Simulation summary

crystal & space group & method & atomic volume [Å3/atom] \\
\hline
C12H10Eu2O16 & P-1 & r2SCAN+rVV10 & 10.0 \\
Hg2LiNaCl6 & R-3 & r2SCAN+rVV10 & 23.3 \\
La4AuSe3 & P2/c & r2SCAN+rVV10 & 28.7 \\
Ga2VNb3C2 & P3m1 & DFT-r2SCAN & 13.8 \\
In3Ir2RhY3 & P-62m & DFT-r2SCAN & 21.1 \\
Ta4MoS8 & P63/mmc & DFT-r2SCAN & 18.2 \\
Ga8FeTb2 & P4/mmm & DFT-r2SCAN & 18.0 \\
Y2CuAgGa2 & P3m1 & DFT-r2SCAN & 20.1 \\
Pd2RhY5 & Pbam & DFT-r2SCAN & 24.9 \\
Rh2Pt3Se10 & P-3m1 & r2SCAN+rVV10 & 20.2 \\
Al2Ti3O & P4_132 & DFT-r2SCAN & 13.6 \\
InPtPd & C2/m & DFT-r2SCAN & 16.6 \\